Simulation summary

formula & symmetry & theory & per-atom electron population of the occupied Ba(5p) states & occupied Ba 5p band centre relative to the VBM [eV] & per-atom electron population of the occupied Sc(3d) states & occupied Sc 3d band centre relative to the VBM [eV] & per-atom electron population of the occupied Si(3p) states & occupied Si 3p band centre relative to the VBM [eV] \\
\hline
BaSc4Si5O17 & P2_1/m & r²SCAN & 5.9 & -10.04 & 1.1 & -2.72 & 0.9 & -4.05 \\